Simulation summary

At the DFT-PBEsol level, In2AlP2As (P3m1, trigonal) ((0001) in-plane biaxial strain of -1.6%) shows a directionally averaged hole effective mass (harmonic mean) of 0.153 m₀, an E(ε) − E(0) of 5.763 meV atom⁻¹ and a mean biaxial stress (tension positive) of -2.377 GPa.

According to r2SCAN+rVV10, C5BCl2MnO5 (Fdd2, orthorhombic) (at 2 gigapascals) (remark: doubtful) has a directionally averaged hole effective mass (harmonic mean) of 6.735 m₀.